Calculated properties

When InNa2O2F (space group Pmmn) is calculated with DFT-r2SCAN, the formation energy is -2.21 eV/atom.
We ran r2SCAN+rVV10 on Ag3TeS4 (space group Pmn21) and found that its formation energy is 0.04 eV/atom.